* the reaction HCOOH* → CHOH* + O* on Mo(110) precovered with 5.3 Br per nm², 1.12 nm² cell: optB88-vdW//rev-vdW-DF2 (remark: the same calculation in rev-vdW-DF2 missed its lab check on clean surfaces' barriers; the barrier may be too high, as the path starts above the reactants' lowest state) transition-state destabilisation relative to the clean surface, both energies referenced to the gas (positive = less stable) 0.65 eV
* Ru(PF3)* decomposition to Ru* + PF3* on Ru(0001) in the presence of 5.9 preadsorbed P per nm², surface cell area 1.02 nm²: RPBE//rev-vdW-DF2 (remark: the surface itself rearranges; the barrier may be too low, as DFT didn't follow the whole path; the clean surface's value is doubtful) transition-state destabilisation relative to the clean surface, both energies referenced to the gas (positive = less stable) -0.26 eV